Simulation summary

With RPBE//rev-vdW-DF2, we obtain for the reaction Ni(CH<sub>2</sub>CHCH<sub>2</sub>)<sub>2</sub>* → Ni(CH<sub>2</sub>CHCH<sub>2</sub>)(CH<sub>2</sub>CCH<sub>2</sub>)* + H* on Si-terminated NiSi<sub>2</sub>(111) precovered with 5.2 CH<sub>3</sub> per nm² (A = 1.15 nm²) (remark: the surface itself rearranges; it binds differently on the clean surface) an E<sub>TS</sub>(covered) − E<sub>TS</sub>(clean), both relative to the gas phase of 2.38 eV.